Formula; Symmetry; System; Method; Ionisation energy [eV]
Hf₃N₄(001) slab; C2/m; 10.8 Å film; r2SCAN+rVV10; 5.49
ZnInGeAs3; Cm; (010) surface, 8.2 Å film; r2SCAN+D3(BJ)-ATM; 5.10
CsNaPo(100) slab; P4/nmm; 8.0 Å film; DFT (LDA); 3.69
Y₂CN₂O₂(11-20) slab; P-3m1; 7.4 Å film; MVS; 4.94
NaCuC2; P4/mmm; (110) surface, 13.1 Å film; HISS; 6.37
IrSiTe; P21/c; (010) surface, 9.4 Å film; DFT (PBEsol); 4.90
HCdOF; Pmn21; (010) surface, 11.0 Å film; DFT (r2SCAN); 7.19
K₄ThO₄(010) slab; C2/m; 5.6 Å film; hybrid DFT (HSE06); 2.97